PBEsol run on Ga₃AlAs₂Sb₂ (C2), neutral missing Ga atom (VGa) (site 2 of 2), 32-atom cell, from the pure elements finished: defect formation enthalpy ΔH_f = 2.4 eV
PET-OMat-S (machine-learned potential) run on Ti₃TaAl₂N₂ (P3m1), neutral Ta-on-Ti antisite (TaTi) (site 2 of 3), 32-atom cell, from the pure elements finished: defect formation enthalpy ΔH_f = 0.8 eV
MACE-MPA-0 (machine-learned potential) run on Ta₂WRu₉ (P4/mmm), neutral Ta-on-W antisite (TaW), 48-atom cell, from the pure elements finished: defect formation enthalpy ΔH_f = -0.6 eV
r2SCAN run on Cd₃ZnTe₄ (Pm), neutral missing Cd atom (VCd) (site 3 of 3), 32-atom cell, from the pure elements finished: defect formation enthalpy ΔH_f = 2.8 eV
r2SCAN run on LaIr₆Sn₄ (P6̄m2), neutral missing Sn atom (VSn) (6-fold site), 33-atom cell, from the pure elements finished: defect formation enthalpy ΔH_f = 3.2 eV
PBEsol run on Zr₆FeBi₂ (P31m), neutral missing Zr atom (VZr) (14-fold site), 27-atom cell, from the pure elements finished: defect formation enthalpy ΔH_f = 3.0 eV
r²SCAN+SOC run on Zr₄C₃P (R3̄m), neutral N interstitial (Nᵢ), 32-atom cell, from the pure elements (remark: doubtful: it includes the strain energy of another functional's geometry) finished: defect formation enthalpy ΔH_f = 1.8 eV
LDA run on Ge₄Bi₃InTe₁₀ (Pm), neutral Ge-on-Te antisite (GeTe) (site 10 of 10), 36-atom cell, from the pure elements (remark: doubtful: it includes the strain energy of another functional's geometry) finished: defect formation enthalpy ΔH_f = 1.3 eV
r²SCAN+rVV10 run on Ni₅Ga₂Si (I4/mmm), neutral Si-on-Ni antisite (SiNi) (next to 8 Ni and 4 Si), 32-atom cell, from the pure elements finished: defect formation enthalpy ΔH_f = -0.3 eV
r2SCAN run on Ca₃STe₂ (P3̄m1), neutral O interstitial (Oᵢ), 24-atom cell, from the pure elements (remark: doubtful) finished: defect formation enthalpy ΔH_f = -1.2 eV
r2SCAN run on Ca₅SbP₂ (I4/mcm), neutral missing Ca atom (VCa) (3-fold site), 32-atom cell, from the pure elements finished: defect formation enthalpy ΔH_f = 2.0 eV
optB88-vdW run on Ca3La3Pd4 (C2), neutral La-on-Pd antisite (site 3 of 3), 30-atom cell, from the pure elements (remark: doubtful: it includes the strain energy of another functional's geometry) finished: defect formation enthalpy ΔH_f = 3.3 eV